We ran GGA-PBE on the (010) surface of PdNiSi2 [Pmc21] (11.7 Å film) and found that its workfunction is 4.3 eV.
We ran r²SCAN on a neutral Mo-on-As antisite defect (Mo_As) (next to 2 Hf and 4 Mo) in MoHfAs2 [Imm2] (supercell size: 36 atoms) and found that its average DOS within approximately ±0.4 eV of the Fermi level is 0.292 states/eV per atom.
When Nb substituting for Mo (next to 3 Se and 3 Te) in MoSeTe [P-6m2] (8.33% Nb) is calculated with rev-vdW-DF2, the cell parameter a is 3.433 angstrom, the cell parameter along the c axis is 26.93 angstrom, the doped-site bond distance d_avg, averaged over the 6 nearest neighbours is 2.677 angstrom and the relative variation of the volume per atom is 0.227 %.
We ran LDA (VWN) on a sheet of WS2 [P63/mmc] (1 layer) (remark: doubtful: it includes the strain energy of another functional's geometry) and found that its cleavage energy is 0.2 J/m^2.
We ran GGA-PBEsol on the (10-10) surface of Ga3AlIn2N6 [P31m] (14.8 Å film) and found that its surface energy per unit area is 1.6 J/m^2.
When a (111) slab of Cu3Co [Pm-3m] (thickness t = 6.1 Å) is calculated with PW91 (remark: doubtful: it includes the strain energy of another functional's geometry), the surface energy per unit area is 1.5 J/m^2.
When Ti2Mg4SiGeO12 [R3] is calculated with LDA (remark: doubtful: it includes the strain energy of another functional's geometry), the ΔH_mix relative to Mg2TiGeO6 (R3) and Mg2TiSiO6 (R3) is 3.095 meV atom⁻¹.
When the (110) surface of B2 HfCo [Pm-3m] (11.0 Å film) is calculated with GGA-PBE (remark: not the ground state; doubtful: it includes the strain energy of another functional's geometry), the surface energy per unit area is 1.8 J/m^2.
We ran rev-vdW-DF2 on an ultrathin sheet of SnPbNF [Pmm2] (1-layer slab) and found that its calculated lowest direct bandgap is 0.905 eV.
We ran r²SCAN on a vanadium dopant on a Sn site (site 1 of 2) in ordered Sn0.75Ge0.25O2 [C2/m] (substitution level 1/12) and found that its substitution energy is -2.1 eV.
We ran GGA-PBEsol on Rb2N2O3Se3 [Pm] and found that its average volume per atom is 26 Å³ per atom.
We ran SCAN on In4SeS3 [Pm-3m] (remark: doubtful: it includes the strain energy of another functional's geometry) and found that its heat of formation is -0.5 eV atom⁻¹.
When a Ge dopant on a Si site (Ge_Si) in AlCoMnSi [F-43m] (substitution level 1/8) is calculated with GGA-PBEsol, the cell parameter a is 5.613 angstrom, the doped-site bond distance d_avg, averaged over the 8 nearest neighbours is 2.449 angstrom and the relative variation of the volume per atom is 0.718 %.
When a Ge dopant on an As site (Ge_As) in Nb3As [Pm-3n] (25% Ge substitution) is calculated with r²SCAN, the average DOS within approximately ±0.4 eV of the Fermi level is 0.799 states/eV per atom.
When a (010) slab of TaAlLi4O6 [Amm2] (thickness t = 15.5 Å) is calculated with HSE06@PBE, the calculated lowest direct bandgap is 5.459 eV.
When SnSi7Ge3C5 [Cm] is calculated with MACE-MPA-0 (machine-learned potential) (remark: doubtful: the cell and its end members may not have kept one structure), the ΔH_mix relative to SnSi7Ge8 (I-4m2) and SnSi7C8 (I-4m2) is 355.5 meV atom⁻¹.